{"formula": "CuInGeSe4", "sg": "I-4", "xc": "r2SCAN+rVV10 and r2SCAN", "remark": "signs depend on the cell's orientation", "piezo constant e14 [C/m2]": 0.09, "piezo constant e15 [C/m2]": 0.11, "piezo constant e31 [C/m2]": 0.12, "piezo constant e36 [C/m2]": 0.24}
{"formula": "RhSbSe", "sg": "P2_13", "xc": "r2SCAN", "remark": "signs depend on the cell's orientation", "piezo constant e14 [C/m2]": -0.14}
{"formula": "ordered Hg0.5Cd0.5Te", "sg": "Cm", "xc": "r2SCAN+rVV10 and r2SCAN", "remark": "signs depend on the cell's orientation", "piezo constant e31 [C/m2]": 0.04, "piezo constant e32 [C/m2]": -0.09, "piezo constant e33 [C/m2]": 0.05, "piezo constant e35 [C/m2]": -0.05}
{"formula": "CrZrNbO6", "sg": "P4_2nm", "xc": "r2SCAN+U and HSE06", "remark": "signs depend on the cell's orientation", "piezo constant e15 [C/m2]": -0.40, "piezo constant e31 [C/m2]": -0.55, "piezo constant e33 [C/m2]": -0.42}
{"formula": "CaZnOSe", "sg": "P63mc", "xc": "r2SCAN", "remark": "signs depend on the cell's orientation", "piezo constant e15 [C/m2]": 0.53, "piezo constant e31 [C/m2]": 0.63, "piezo constant e33 [C/m2]": -0.30}
{"formula": "ZnCr2VO6", "sg": "P1", "xc": "r2SCAN+U and HSE06", "remark": "signs depend on the cell's orientation", "piezo constant e31 [C/m2]": -0.92, "piezo constant e32 [C/m2]": -1.02, "piezo constant e33 [C/m2]": -0.22, "piezo constant e34 [C/m2]": 0.17, "piezo constant e35 [C/m2]": -0.35, "piezo constant e36 [C/m2]": -0.18}
{"formula": "KSi2BO6", "sg": "P212121", "xc": "r2SCAN", "remark": "signs depend on the cell's orientation", "piezo constant e14 [C/m2]": 0.09, "piezo constant e25 [C/m2]": 0.12, "piezo constant e36 [C/m2]": -0.08}
{"formula": "CdZnSeS", "sg": "R3m", "xc": "r2SCAN", "remark": "signs depend on the cell's orientation", "piezo constant e15 [C/m2]": -0.09, "piezo constant e22 [C/m2]": -0.04, "piezo constant e31 [C/m2]": -0.05, "piezo constant e33 [C/m2]": 0.13}